DFT results

Crystal; Symmetry; Functional; Calculated smallest valence-to-conduction band gap at the same k-point [eV]
KMg4PAs2; P4/mmm; r2SCAN; 1.738